Calculated properties

Compound & Symmetry & System & Functional & Remark & Result \\
\hline
amorphous indium zinc oxide with an atomic In:Zn ratio of 2:1 & - & O atom (bonded to 3 In at 2.07 to 2.18 Å), undefected host, quenched structure no. 6 & LAK on r²SCAN geometries & such values missed their lab check; a learned potential made the glass & ¹⁷O C_Q 1.53 MHz \\
cubic AlSc & Pm$\bar{3}$m, No. 221 & vacancy-mediated migration of Nb, replacing scandium, with a scandium-site vacancy as its partner & PBEsol on r²SCAN geometries & the same calculation in r2SCAN missed its lab check; the whole cell distorts, so it may depend on the cell's size & diffusion activation energy at constant vacancy concentration 1.68 eV \\
initially bare α-Al2O3(0001), after replacing 5.1 O per nm² by S & - & cell area 1.37 nm² & r²SCAN+rVV10 & a rebuilt layer, which a real surface needn't reach & valence band maximum of the slab's upper half relative to vacuum -6.38 eV; E$_{LUMO}$ − E$_{vac}$ for the upper half of the slab -3.69 eV \\
MoO$_{2}$Cl$_{2}$ + CH$_{3}$CH$_{2}$OH → MoO$_{2}$(CH$_{3}$CH$_{2}$O)Cl + HCl (gas-phase protonolysis) & - & - & ωB97M-V//ωB97X-D3(BJ) & - & Eckart transmission coefficient for the highest-energy transition state at 100 °C 1.4; Eckart transmission coefficient for the highest-energy transition state at 200 °C 1.2; Eckart transmission coefficient for the highest-energy transition state at 300 °C 1.2; Eckart transmission coefficient for the highest-energy transition state at 400 °C 1.1 \\
hydrogen interstitial defect in amorphous In-Hf-Zn oxide of metal composition In:Hf:Zn = 3:1:2 & - & site average & DD-PBE0 + transition-state theory with r²SCAN prefactors & a learned potential made the glass; not checked against measurements; in r2SCAN it would probably ionise first at some sites & log10 hopping rate [s⁻¹], easiest (lowest-E$_{a}$) H hop among metals, charge -1, 100 °C 0.4; log10 hopping rate [s⁻¹], easiest (lowest-E$_{a}$) H hop among metals, charge -1, 250 °C 4.0; log10 hopping rate [s⁻¹], easiest (lowest-E$_{a}$) H hop among metals, charge -1, 400 °C 6.0 \\
monoclinic HfO2 & P21/c & F on O's site next to Ti on Hf's site, charge 0, spin 1/2, on the O site with 3 Hf at a mean 2.08 Å, about C1 symmetry & DD-PBE0 on HSE06 geometries & - & spin population summed over all F atoms 0.02 electrons; spin population summed over all Hf atoms 0.01 electrons; spin population summed over all O atoms 0.06 electrons; spin population summed over all Ti atoms 0.91 electrons \\
diamond cubic Si & - & substitutional Al dopant complexed with the Fe interstitial (Al$_\text{Si}$–Fe$_\text{i}$), total spin moment of 4 μB in the +1 charge state and 3 μB in the 0 charge state & r2SCAN & one charge would lose its carrier to a band; the carrier changes its orbital on the way; such barriers missed their lab check, and real ones can be far lower & ΔE$_{b}$ for e⁻ capture (Marcus), initial charge state +1 1.53 eV; height of the crossing point above the initial-state minimum in the configuration coordinate diagram, hole capture at q = 0 0.03 eV; Marcus-theory energy barrier to hole capture, initial charge 0 0.03 eV \\
substitutional S on the Si sublattice with added H, near the interface of HfO$_{2}$/SiO$_{2}$ on Si$_{0.75}$Ge$_{0.25}$(001) with the in-plane lattice constant of Si & - & 2.5 Å inside Si$_{0.75}$Ge$_{0.25}$ from interface 1, the top Si$_{0.75}$Ge$_{0.25}$ (001) surface capped by SiO$_{2}$ & r2SCAN & one site in one model; one charge is only metastable; includes a wider rearrangement of the stack; the same calculation in HSE06 missed its lab check & defect transition level (0/-1) above E$_{V}$ of Si$_{0.75}$Ge$_{0.25}$ 0.67 eV \\
Si dangling bond (backed by three C) with P in place of the Si near the interface of nitrided SiO2 on the polar faces of 4H-SiC & - & 0.7 Å into 4H-SiC from interface 1, Si face (0001) of 4H-SiC against nitrided SiO$_{2}$ & HSE06 & one site in one model & M$_{tot}$ (spin) for charge state 0 0.00 μ_B; shortest bond length of the P atom, to C, charge state 0 1.899 angstrom; IAO charge of the P atom, charge state 0 0.54 e \\
EtSH adsorbed on GaAs(100)-(2×2), ending in As-S pairs & - & molecularly adsorbed at 0.78 per nm² & RPBE-D3//r²SCAN+rVV10 & not checked against measurements & E$_{ad}$ (negative values indicate attraction to the surface) -0.53 eV \\
bare (0001) face of beta-Si$_{3}$N$_{4}$ & - & Si atom (bonded to 3 C and N; Si-C 1.86 to 1.88 Å, Si-N 1.88 Å) of intact adsorbed SiMe3(NHSiMe3), surface concentration Γ = 0.67 nm⁻² & r²SCAN ΔSCF on r²SCAN+rVV10 geometries & not checked against measurements; the surface is metastable, as it has a lower form; at best metastable, as a reacted form is lower & Si 2p3/2 CLS vs. Si bonded to N and 3 C in gas-phase SiMe3(NHSiMe3) 1.01 eV; initial-state part of the Si 2p3/2 shift (relative to Si bonded to N and 3 C in gaseous SiMe3(NHSiMe3)) 2.13 eV; final-state (screening) part of the Si 2p3/2 shift (relative to Si bonded to N and 3 C in gaseous SiMe3(NHSiMe3)) -1.12 eV \\
gaseous Nb(SiH3)F4 & - & name: tetrafluoro(silyl)niobium & G0W0@ωB97X-D3(BJ)//ωB97X-D3(BJ) & not checked against measurements & electron binding energy of occupied level 1, numbered downward from the highest with degenerate levels taken together 10.4 eV; electron binding energy of occupied level 2, numbered downward from the highest with degenerate levels taken together 13.0 eV; electron binding energy of occupied level 3, numbered downward from the highest with degenerate levels taken together 13.1 eV; electron binding energy of occupied level 4, numbered downward from the highest with degenerate levels taken together 15.0 eV; electron binding energy of occupied level 5, numbered downward from the highest with degenerate levels taken together 15.3 eV; electron binding energy of occupied level 6, numbered downward from the highest with degenerate levels taken together 15.8 eV \\
bare Ge(111), with adatoms and rest atoms (2×2) & - & etch step CF3I(g) → CF3 (on 1 Ge) + I (on 1 Ge) (CF3I breaking its C-I bond), 1.66 nm² cell & transition-state theory on r²SCAN+rVV10 & not checked against measurements & log base 10 of the number of barrier crossings per second per open site from the gas at 25 °C and 1 Torr -0.9; log base 10 of the number of barrier crossings per second per open site from the gas at 250 °C and 1 Torr 0.1; log base 10 of the number of barrier crossings per second per open site from the gas at 600 °C and 1 Torr 0.8; log10 of the rate constant in s⁻¹ for reaction from the adsorbed state at 25 °C 3.8; log10 of the rate constant in s⁻¹ for reaction from the adsorbed state at 250 °C 7.5; log10 of the rate constant in s⁻¹ for reaction from the adsorbed state at 600 °C 9.5 \\
amorphous In-Zn oxide (In:Zn = 1:2) & - & O atom (neighbours Zn at 1.87 Å (which has 4 O), Zn at 2.06 Å (4 O), In at 2.17 Å (6 O), Zn at 2.18 Å (4 O); 2.55 Å from the defect) at interstitial H (charge -1; as H on metal; nearest metals Zn at 1.6 Å, Zn at 1.7 Å, In at 2.8 Å, Zn at 2.8 Å and Zn at 3.3 Å) & r²SCAN ΔSCF & not checked against measurements; a learned potential made the glass; usually not the lowest form at this charge; without the cell's charged background, about 0.2 eV higher per unit of positive charge & ΔE$_{B}$(O 1s) with respect to the pristine-film O average -0.29 eV \\
cubic ZrN & Fm$\bar{3}$m, No. 225 & vacancy-mediated migration of Ge, replacing nitrogen, with a nitrogen-site vacancy as its partner & PBEsol on r²SCAN geometries & not checked against measurements; activation energies built on it missed their lab check & 3D migration barrier 3.46 eV; peak energy of the highest impurity–vacancy exchange step, measured from the most strongly bound impurity–vacancy pair 3.40 eV \\
amorphous gallium zinc oxide with an atomic Ga:Zn ratio of 5:1 & - & O atom (bonded to 3 Ga; 3.49 Å from the defect) at interstitial H (charge -1; as a hydroxyl; nearest metals Ga at 2.3 Å, Ga at 2.4 Å, Ga at 2.6 Å, Zn at 2.7 Å and Ga at 3.1 Å) & HSE06 on r²SCAN geometries & such values missed their lab check; a learned potential made the glass; metals trap two of the electrons & ¹⁷O C_Q 5.28 MHz \\